Q: What does r²SCAN give for ordered Hg0.5Zn0.5S [Cm, #8]?
A: The hole effective mass (harmonic mean over directions) is 0.322 m0.

Q: What does AM05 give for a sheet of HfTiSe2Te2 (remark: doubtful)?
A: The work function φ is 4.90 eV.